{"compound": "L12 Ni3Sn", "system": "substitutional Ga impurity at the Ni site (Ga_Ni), 1 in 24", "method": "DFT-HSE06", "mean density of states in a window of roughly ±0.4 eV centred on E_F [states/eV per atom]": 0.302}
{"compound": "monoclinic Pd3CuGa2", "space_group": "C2/c, #15", "system": "substitutional Ag impurity at the Cu site (Ag_Cu), 1 in 4", "method": "DFT-HSE06", "mean density of states in a window of roughly ±0.4 eV centred on E_F [states/eV per atom]": 0.213}
{"compound": "ScCu4Al", "space_group": "F-43m", "system": "Zn substituting for Al, 1 in 4", "method": "DFT-HSE06", "mean density of states in a window of roughly ±0.4 eV centred on E_F [states/eV per atom]": 0.262}
{"compound": "rhombohedral Co2ZnSn4", "space_group": "R-3m, #166", "system": "(10-11) facet, 7.2 Å film", "method": "BLYP", "remark": "doubtful: it includes the strain energy of another functional's geometry", "surface energy per unit area [J/m²]": 0.48}
{"compound": "SrCa4Mg", "system": "thin film exposing the (110) face, about 8 Å thick (on the ordered crystal's own axes), with Cd for the outermost Ca", "method": "DFT-PBEsol", "average nearest-neighbor distance [angstrom]": 3.214, "vertical height h between the lowest and highest atoms [angstrom]": 5.681, "substituent–host NN distance in the slab [angstrom]": 2.920}
{"compound": "trigonal VMo2CrN4", "space_group": "P3m1, #156", "method": "PBEsol+DMFT", "max. long-lived d moment (PM state) [Bohr magnetons]": 0.713, "largest instantaneous d-shell moment m_inst [Bohr magnetons]": 2.020, "mass enhancement m*/m": 1.498}
{"compound": "tetragonal Ni8Sb", "space_group": "I4/mmm, #139", "system": "(110) facet, 10.6 Å film", "method": "DFT-HSE06", "remark": "doubtful: it includes the strain energy of another functional's geometry", "surface energy per unit area [J/m²]": 1.80}
{"compound": "tetragonal Ru2PtCoAl4", "space_group": "P4/mmm, #123", "system": "substitutional Fe impurity at the Ru site (Fe_Ru) (site 1 of 2), 1 in 8", "method": "DFT-PBEsol", "mean density of states in a window of roughly ±0.4 eV centred on E_F [states/eV per atom]": 0.494, "spin polarization near E_F [%]": 0.09, "total spin moment per cell [Bohr magnetons]": 0.398, "largest on-site spin moment [Bohr magnetons]": 0.136}
{"compound": "monoclinic InGaAl2O6", "space_group": "C2/c, #15", "system": "(001) facet, 10.4 Å film", "method": "TM", "calculated smallest valence-to-conduction band gap at the same k-point [eV]": 1.819}
{"compound": "rhombohedral MgB2GeO6", "space_group": "R-3, #148", "system": "substitutional Sb impurity at the Mg site (Sb_Mg), 25% Sb", "method": "DFT-r2SCAN", "calculated maximum bandgap in the neighbourhood of the Fermi energy [eV]": 3.465, "calculated E_LUMO − E_HOMO [eV]": 0.000}
{"compound": "monoclinic InGaSSe", "space_group": "Cm, #8", "method": "r2SCAN+D4", "calculated band-gap energy [eV]": 1.55}
{"compound": "Ba4SrSn3O12", "space_group": "Im-3m", "system": "neutral Sn vacancy, 40-atom cell", "method": "DFT-PBEsol", "mean density of states in a window of roughly ±0.4 eV centred on E_F [states/eV per atom]": 0.943}
{"compound": "cubic Cs2RbAsF6", "space_group": "Fm-3m, #225", "system": "substitutional Si impurity at the As site (Si_As), 1 in 4", "method": "DFT-HSE06", "calculated maximum bandgap in the neighbourhood of the Fermi energy [eV]": 5.495, "calculated E_LUMO − E_HOMO [eV]": 0.000}
{"compound": "tetragonal ScPd5S", "space_group": "P4/mmm, #123", "method": "DFT-r2SCAN", "mean density of states in a window of roughly ±0.4 eV centred on E_F [states/eV per atom]": 0.403}
{"compound": "tetragonal CaRh2GaGe", "space_group": "I4mm, #107", "method": "DFT-PBEsol", "mean density of states in a window of roughly ±0.4 eV centred on E_F [states/eV per atom]": 0.407}
{"compound": "TaRh2Al", "space_group": "I4/mmm", "system": "(100) surface, 4.0 Å film", "method": "DFT-r2SCAN", "surface energy per unit area [J/m²]": 2.45}
{"compound": "monoclinic NiPS", "space_group": "P21/c, #14", "method": "HISS", "mean density of states in a window of roughly ±0.4 eV centred on E_F [states/eV per atom]": 0.425}
{"compound": "TlI3", "space_group": "Pnma", "system": "(010) surface, 6.2 Å film", "method": "DFT-PBEsol", "valence band maximum below the vacuum level [eV]": 6.06}
{"compound": "hexagonal CaCd2", "space_group": "P63/mmc, #194", "system": "(10-10) facet, 5.1 Å film", "method": "r2SCAN+SOC", "surface energy per unit area [J/m²]": 0.73}
{"compound": "monoclinic Cs2BaSn2S4", "space_group": "C2/m, #12", "system": "(010) facet, 4.1 Å film", "method": "DFT-HSE06", "conduction band minimum below the vacuum level [eV]": 2.32}
{"compound": "rhombohedral Ca3Pd8Au", "space_group": "R3m, #160", "method": "r2SCAN+SOC", "mean density of states in a window of roughly ±0.4 eV centred on E_F [states/eV per atom]": 0.527}
{"compound": "Mn2CoGe", "space_group": "P4/mmm", "method": "DFT-PBEsol", "lattice parameter a [angstrom]": 3.575, "unit cell dimension c [angstrom]": 3.615}
{"compound": "CdHg2Te3", "space_group": "Pmm2", "method": "DFT-HSE06", "ΔH_f [eV atom⁻¹]": -0.39}
{"compound": "monoclinic PbCd4S3Se2", "space_group": "C2/m, #12", "system": "substitutional I impurity at the Se site (I_Se), 1 in 10", "method": "DFT-HSE06", "remark": "doubtful: the k-points may have missed a band edge, or a crossing of bands", "calculated maximum bandgap in the neighbourhood of the Fermi energy [eV]": 1.116, "calculated E_LUMO − E_HOMO [eV]": 0.000}